RPBE gives the (11-1) surface of Co16B15 (space group Cm) (slab: large) an adsorption energy of atomic nitrogen at the GGA-RPBE level of -0.80 eV, an adsorption energy of atomic oxygen at the GGA-RPBE level of -1.15 eV and a RPBE adsorption energy difference E_ads(N) − E_ads(O) of 0.36 eV.
r2SCAN meta-GGA gives Ta29AsN50 (space group Amm2) (no spin) a volume of 12.8 Å^3/atom.
r2SCAN meta-GGA predicts that ordered GaSb₀.₂As₀.₈ (space group I-4) has an ionisation energy of a hydrogen-like donor of 2.9 meV, an effective donor Bohr radius a_D of 169.6 Å and a total (electronic + ionic) dielectric constant ε_0 for screening of a point charge of 14.4.
r2SCAN+rVV10 predicts that ordered Mg₀.₅Cd₀.₅SnAs₂ (space group I-4) has an elongation of the crystal's equilibrium form of 1.03, a flatness of the equilibrium crystal habit of 1, an area fraction of the dominant facet family in the Wulff shape of 33 %, a mean surface energy of the equilibrium morphology of 0.76 J m⁻², a formation energy of a 5 nm nanoparticle of -0.127 eV per atom and a Wulff shape sphericity Ψ of 0.96.
r2SCAN meta-GGA predicts that Tc8Pt32C (space group R-3m) (no spin) has a volume of 14.8 Å^3/atom.
r2SCAN+rVV10 predicts that Ca4P2O (space group I-42d) has a volume of 22.2 Å^3/atom.
r2SCAN+rVV10 predicts that ordered Sn₀.₅Ge₀.₅P₂N₄ (space group Pc) has a volume of 12.4 Å^3/atom.
r2SCAN meta-GGA gives NaTcO₃ (space group Pn-3) an E_form of -1.71 eV per atom.
r2SCAN meta-GGA predicts that Ba₆Ge₁₄OsSi₉O₅₄ (space group Pm) has a mass per unit volume of 4.57 g/cm^3, an energy relative to competing phases of 39 meV atom⁻¹ and a cohesive energy of the solid of 5.60 eV per atom.
r2SCAN meta-GGA gives LaIrO (space group Cmcm) an E_form of -1.93 eV per atom.
r2SCAN meta-GGA gives Y7Ir16AsO48 (space group Cm) a mass per unit volume of 8.48 g/cm^3, an energy relative to competing phases of 126 meV atom⁻¹ and a cohesive energy of the solid of 5.46 eV per atom.
r2SCAN+U gives Fe₇O₉F₃ (space group R3) a magnetization M of 0.26 Bohr magnetons per atom.
r2SCAN meta-GGA gives Sc₂Hf₂GaC₃ (space group R-3m) a magnetization M of 0.00 Bohr magnetons per atom.
r2SCAN meta-GGA gives LiB₆C (space group Amm2) a volume of 7.6 Å^3/atom.
the study of a defect (r2SCAN, against HSE06's band edges) gives a H interstitial in indium nitride (space group F-43m) a defect formation energy E_f (E_F at midgap, most favorable chemical potentials) of 0.12 eV.
r2SCAN meta-GGA gives NaLi2NbSi4O12 (space group P2/c) a mass per unit volume of 3.30 g/cm^3, an energy relative to competing phases of 50 meV atom⁻¹ and a cohesive energy of the solid of 5.99 eV per atom.
r2SCAN meta-GGA predicts that a (100) slab of ordered Na₁.₅Li₀.₅Mo₃Se₄ (space group P-1) has a surface formation energy of 0.41 J m⁻².
PET-MAD corrected by r2SCAN, by classical dynamics predicts that NaTaN₂ (space group R3) (temperature: 1200) has an average coefficient of linear thermal expansion between 300 K and 1200 K from MD simulations using a DFT-corrected machine-learning potential of 12.2 ppm/°C.
r2SCAN+rVV10 predicts that a (11-20) slab of Ba₃As₂S₆ (space group R3c) (against: CdTe) has a semilocal IP of 4.97 eV and an E_vac − E_CBM (semilocal DFT) of 2.58 eV.
r2SCAN meta-GGA gives a (010) slab of Al₂SiSe (space group Pna2₁) a surface formation energy of 0.70 J m⁻².
r2SCAN meta-GGA predicts that Ti₂Al₅Si (space group P-4m2) has a volume of 15.1 Å^3/atom.
r2SCAN meta-GGA gives a (10-11) slab of Sc₃NiPt₂ (space group P-3m1) (spin-restricted) a vacuum work function of 3.38 eV.
r2SCAN+U gives Zn₅Ni₂₄MnO₃₀ (space group C2/m) a modulus of elasticity in shear of 99 GPa and a Young's modulus of elasticity of 257 GPa.
r2SCAN meta-GGA gives Ni₂Al₅Ge (space group P2₁/m) a computed electronic band gap of 0.00 eV.